First-principles data

- polar orthorhombic Hf$_{0.5}$Zr$_{0.5}$O$_{2}$ (space group Pca2_1) with 6.25% of the cations replaced by Gd and 6.25% by Ta, σ = 0, single SQS configuration, Hf$_{14}$Zr$_{14}$Gd$_{2}$Ta$_{2}$O$_{64}$: LDA (remark: not checked against measurements) unit-cell edge length a 5.206 angstrom, b lattice parameter 5.013 angstrom, c 5.029 angstrom